Calculated properties

| crystal | space group | method | result |
|---|---|---|---|
| silver metaniobate | R-3 | r²SCAN | field gradient Vzz (O) 2.00 ×10²¹ V/m²; field gradient's asymmetry (O) 0.80; quadrupole coupling size (O) 1.24 MHz; highest NQR line (O) 0.338 MHz |
| AlVAsO6 | P42nm | r2SCAN+U | field gradient Vzz (Al) -0.50 ×10²¹ V/m²; field gradient's asymmetry (Al) 0.55; quadrupole coupling size (Al) 1.78 MHz; highest NQR line (Al) 0.508 MHz; field gradient Vzz (V) 9.49 ×10²¹ V/m²; field gradient's asymmetry (V) 0.24 |
| C14H8Cl2CuO4 | P21/c | r2SCAN+rVV10 | field gradient Vzz (Cu) -5.44 ×10²¹ V/m²; field gradient's asymmetry (Cu) 0.81; quadrupole coupling size (Cu) 28.9 MHz; highest NQR line (Cu) 16.0 MHz; field gradient Vzz (Cl) 35.2 ×10²¹ V/m²; field gradient's asymmetry (Cl) 0.06 |
| Ag6MgF8 | R-3 | r²SCAN | field gradient Vzz (Ag) -5.86 ×10²¹ V/m²; field gradient's asymmetry (Ag) 0.92; field gradient Vzz (Mg) -0.062 ×10²¹ V/m²; field gradient's asymmetry (Mg) 0.00; quadrupole coupling size (Mg) 0.300 MHz; highest NQR line (Mg) 0.090 MHz |
| Y8AsP3Te4 | R-3m | r2SCAN+rVV10 | field gradient Vzz (As) 0.61 ×10²¹ V/m²; field gradient's asymmetry (As) 0.00; quadrupole coupling size (As) 4.57 MHz; highest NQR line (As) 2.28 MHz; field gradient Vzz (P) 0.29 ×10²¹ V/m²; field gradient's asymmetry (P) 0.50 |
| Tl2Ag2USe4 | C2/m | r2SCAN+rVV10 | field gradient Vzz (Tl) 3.33 ×10²¹ V/m²; field gradient's asymmetry (Tl) 0.98; field gradient Vzz (Ag) -1.45 ×10²¹ V/m²; field gradient's asymmetry (Ag) 0.40 |
| Sc10In3Te3 | P-62m | r²SCAN | field gradient Vzz (In) 9.58 ×10²¹ V/m²; field gradient's asymmetry (In) 0.34; quadrupole coupling size (In) 179 MHz; highest NQR line (In) 29.5 MHz; field gradient Vzz (Te) 3.79 ×10²¹ V/m²; field gradient's asymmetry (Te) 0.48 |
| Sr5Pb3F | I4/mcm | r²SCAN | field gradient Vzz (F) 0.53 ×10²¹ V/m²; field gradient's asymmetry (F) 0.00 |
| CH3Cl3Sn | Pnma | r2SCAN+rVV10 | field gradient Vzz (Sn) -26.5 ×10²¹ V/m²; field gradient's asymmetry (Sn) 0.18; field gradient Vzz (C) 2.36 ×10²¹ V/m²; field gradient's asymmetry (C) 0.01 |
| WMo3Te2S6 | P-6m2 | r2SCAN+rVV10 | field gradient Vzz (W) -19.3 ×10²¹ V/m²; field gradient's asymmetry (W) 0.00; field gradient Vzz (Te) -19.8 ×10²¹ V/m²; field gradient's asymmetry (Te) 0.00 |
| TlV5Se8 | Cm | r²SCAN | field gradient Vzz (Tl) -7.06 ×10²¹ V/m²; field gradient's asymmetry (Tl) 0.54 |
| CrSbSe | P21/c | r²SCAN | field gradient Vzz (Cr) 0.77 ×10²¹ V/m²; field gradient's asymmetry (Cr) 0.50; quadrupole coupling size (Cr) 2.80 MHz; highest NQR line (Cr) 1.46 MHz; field gradient Vzz (Sb) 53.9 ×10²¹ V/m²; field gradient's asymmetry (Sb) 0.15 |
| Ti2Pd3Cu3 | R32 | r²SCAN | field gradient Vzz (Ti) 1.27 ×10²¹ V/m²; field gradient's asymmetry (Ti) 0.00; quadrupole coupling size (Ti) 7.58 MHz; highest NQR line (Ti) 1.62 MHz; field gradient Vzz (Pd) -3.87 ×10²¹ V/m²; field gradient's asymmetry (Pd) 0.76 |
| Ag4ZnGa7 | P-3m1 | r²SCAN | field gradient Vzz (Zn) -4.13 ×10²¹ V/m²; field gradient's asymmetry (Zn) 0.00; quadrupole coupling size (Zn) 12.2 MHz; highest NQR line (Zn) 3.65 MHz |
| brannerite-type manganese(II) metavanadate | C2/m | r2SCAN+U | field gradient Vzz (Mn) -4.83 ×10²¹ V/m²; field gradient's asymmetry (Mn) 0.96; quadrupole coupling size (Mn) 38.5 MHz; highest NQR line (Mn) 10.3 MHz; field gradient Vzz (V) 5.15 ×10²¹ V/m²; field gradient's asymmetry (V) 0.33 |
| Y2RuAlC | P4/mmm | r²SCAN | field gradient Vzz (Al) -1.23 ×10²¹ V/m²; field gradient's asymmetry (Al) 0.00; quadrupole coupling size (Al) 4.34 MHz; highest NQR line (Al) 1.30 MHz; field gradient Vzz (C) -3.25 ×10²¹ V/m²; field gradient's asymmetry (C) 0.00 |